Crystal	Symmetry	System	Functional	Remark	Equilibrium Ea for interstitial diffusion from the ground-state site, Co-rich [eV]	Equilibrium Ea for interstitial diffusion from the ground-state site, Si-rich [eV]
cubic CoSi2	Fm-3m, no. 225	Li impurity, chemical-potential range limited by precipitation of the pure elements or by vacancies forming spontaneously, without other compounds as competing phases	optB86b-vdW on r2SCAN geometries	not checked against measurements	2.53	2.53